Computed values

HSE06 predicts that La2PtAu (space group R3m) has a lowest optical phonon at the zone centre (negative if imaginary) of 65.72 cm⁻¹.

PBEsol gives AlNbTi₂C₂ (space group #186) an elastic constant C33 of 316.6 GPa, an elastic constant C44 of 146.2 GPa, a Poisson's ratio (Hill average) of 0.197, a longitudinal speed of sound in a polycrystal of 8.344 km/s, a transverse speed of sound in a polycrystal of 5.127 km/s and an elastic Debye temperature of 723.0 K.

r2SCAN gives ordered In₀.₅Ga₀.₅P₀.₅Sb₀.₅ (space group #17) an elastic Debye temperature of 279.2 K.

LDA predicts that CaGe₂Te₃ (space group #71) has a volume of 26.9 Å³ per atom.